Crystal	Symmetry	Theory	Formation energy per atom [eV atom⁻¹]
WIr	Pnma, #62	GGA-PBE	-0.23
Dy3TiBi5	Pnma	r2SCAN+rVV10	-0.53
MgCr$_2$TiO$_6$	R3, #146	r2SCAN+U	-2.79
Ca3NF3	Pm-3m	r2SCAN+rVV10	-3.12